Simulation summary

Q: What does GGA-PBEsol give for rhombohedral As1 Se1 Sn2 in No. 166?
A: The density is 6.61 g/cm³ and the states at Fermi level is 0.59 per eV per atom.

Task: estimate the r2SCAN+rVV10 result for tetragonal Ba2 O5 Pd1 Ti1 in No. 123.
Answer: density 6.70 g/cm³ and cohesive energy 5.90 eV/atom

Task: estimate the r²SCAN result for tetragonal Nb2 Ta1 in No. 139.
Answer: density 11.27 g/cm³, energy above competing phases 4 meV/atom, cohesive energy 6.94 eV/atom and states at Fermi level 1.31 per eV per atom

Q: What does r²SCAN give for tetragonal F4 Li1 Y1 in No. 125?
A: The density is 4.06 g/cm³, the energy above competing phases is 17 meV/atom and the cohesive energy is 5.58 eV/atom.
As measured, F4 Li1 Y1 (I41/a) has a density of 3.98 g/cm³ (single crystal, 300 K).

Q: What does r2SCAN+rVV10 give for hexagonal Ag1 K1 Te1 in No. 194?
A: The density is 4.96 g/cm³ and the energy above competing phases is -40 meV/atom.

Q: What does r²SCAN give for CaC6 in Cmcm?
A: The density is 2.32 g/cm³, the energy above competing phases is 126 meV/atom, the cohesive energy is 6.80 eV/atom and the states at Fermi level is 0.08 per eV per atom.

Task: estimate the LDA result for orthorhombic Ba1 Ca1 Pt1 in No. 62.
Answer: density 7.36 g/cm³ and states at Fermi level 0.31 per eV per atom

Task: estimate the r²SCAN result for trigonal Al1 F1 O3 Se1 in No. 143.
Answer: density 3.06 g/cm³, energy above competing phases 56 meV/atom and cohesive energy 4.71 eV/atom

Q: What does r²SCAN give for KOs2Si2 in I4/mmm?
A: The density is 8.49 g/cm³, the energy above competing phases is 222 meV/atom, the cohesive energy is 5.36 eV/atom and the states at Fermi level is 0.49 per eV per atom.

Q: What does rev-vdW-DF2 give for demicheleite-(I) (BiSI)?
A: The density is 6.61 g/cm³ and the energy above competing phases is -17 meV/atom.
In experiments on BiSI (Pnma), the density is 6.75 g/cm³ (paraelectric phase I, X-ray density).

Task: estimate the r²SCAN result for tetragonal Ba3 Ca1 O12 Ti4 in No. 99.
Answer: density 5.48 g/cm³ and cohesive energy 6.44 eV/atom

Q: What does r²SCAN give for tetragonal K1 Ni2 Te2 in No. 139?
A: The density is 5.69 g/cm³, the energy above competing phases is 25 meV/atom, the cohesive energy is 3.40 eV/atom and the states at Fermi level is 0.34 per eV per atom.

Q: What does r²SCAN give for tetragonal Ge2 Nb3 in No. 127?
A: The density is 8.41 g/cm³, the energy above competing phases is 43 meV/atom, the cohesive energy is 5.89 eV/atom and the states at Fermi level is 0.58 per eV per atom.

Task: estimate the r2SCAN+rVV10 result for monoclinic I3 Ir1 La1 Y2 in No. 11.
Answer: density 6.43 g/cm³, cohesive energy 4.90 eV/atom and states at Fermi level 0.456 per eV per atom

Q: What does vdW-DF3-opt2 give for orthorhombic Au1 O3 P1 in No. 20?
A: The density is 6.00 g/cm³ and the energy above competing phases is 57 meV/atom.

Task: estimate the r²SCAN result for rhombohedral Al2 C3 Hf1 O2 Sc2 in No. 160.
Answer: density 5.48 g/cm³, energy above competing phases 48 meV/atom, cohesive energy 6.73 eV/atom and states at Fermi level 0.05 per eV per atom